Computed values

* TlPt5 [#65]: r2SCAN E_form -0.02 eV per atom